CeNd2TiO7 (space group Cmc2_1) | r2SCAN (remark: 4f moments left out) | net magnetic moment μ: 0.0 Bohr magnetons per atom
Rb3Bi2Cl9 (space group P321) | r2SCAN | atomic volume: 34 Å³ per atom